HSE06 predicts that phosphorus substituting for nitrogen in GaN (charge +1, spin 1/2, about C1 symmetry, nucleus: Ga with 4 N at 1.92 to 1.97 Å, 4.98 Å from the atom with the most spin) has a ⁶⁹Ga quadrupole coupling constant of 11.5 MHz, an EFG asymmetry parameter η of 0.65, a net unpaired spin inside the atomic Voronoi polyhedron of 0.004 electrons, a s-orbital spin population in the atom's PAW sphere of -0.001 electrons, an integrated p spin density inside the atomic PAW sphere of 0.004 electrons and a N$_{d}$↑ − N$_{d}$↓ in the atom's PAW sphere of 0.004 electrons. HSE06 predicts that magnesium substituting for gallium in beta-Ga$_{2}$O$_{3}$ (space group #12) (charge +1, spin 1, on the Ga site with 6 O at a mean 2.00 Å, about C1 symmetry, nucleus: Ga with 4 O at 1.81 to 1.92 Å, 1.92 Å from the atom with the most spin) has a ⁶⁹Ga quadrupole coupling constant of 37.3 MHz, an EFG asymmetry parameter η of 0.09, a net unpaired spin inside the atomic Voronoi polyhedron of -0.006 electrons, a s-orbital spin population in the atom's PAW sphere of -0.005 electrons, an integrated p spin density inside the atomic PAW sphere of -0.010 electrons and a N$_{d}$↑ − N$_{d}$↓ in the atom's PAW sphere of 0.005 electrons.